{"formula": "amorphous InGaZnO4 of low density (5.24 g/cm³)", "case": "Zn atom (bonded to 4 O; 3.65 Å from the defect) at an O vacancy (charge +2; the missing O was bonded to 1 In, 1 Ga and 2 Zn; nearest metals In at 2.3 Å, Zn at 2.4 Å, Zn at 2.5 Å, Ga at 2.8 Å and Zn at 3.4 Å)", "xc": "r2SCAN", "remark": "not checked against measurements; a learned potential made the glass; without the cell's charged background, about 0.2 eV higher per unit of positive charge; with the core hole its sign may differ", "ΔE_B(Zn 1s, initial state) with respect to the pristine-film Zn average [eV]": 0.64, "Zn 1s binding energy shift in the initial-state approximation, relative to the same atom without the defect [eV]": 0.34}